Computed values

Compound & System & Method & Remark & Isotropic hf interaction constant a of ⁶⁹Ga [MHz] & ⁶⁹Ga anisotropic hyperfine parameter b (A∥ = a + 2b) [MHz] \\
\hline
hexagonal gallium mononitride & defect pair of a substitutional manganese impurity at the gallium site and a substitutional cadmium impurity at the gallium site, charge 0, spin 3/2, about Cs symmetry, nucleus: Ga with 4 N at 1.94 to 1.97 Å, 3.17 Å from the atom with the most spin, mean of 2 alike & PBEsol on HSE06 geometries & the isotropic part lacks core polarization & 15.1 & 0.98 \\